Calculated properties

compound, symmetry, system, theory, remark, "equilibrium activation energy for diffusion by the Hf vacancy mechanism, relative to its most stable site (Hf-rich limit) [eV]", "Q (V_Hf mechanism, equilibrium, B-rich, from the most stable site) [eV]"
HfB2, P6/mmm, "Pt dissolved, rich limits set by the pure elements or spontaneous vacancies, ignoring other compounds", optB86b-vdW on r²SCAN geometries, the same calculation in r2SCAN missed its lab check; may not be converged with the cell's size; this route is in doubt, 12.25, 5.94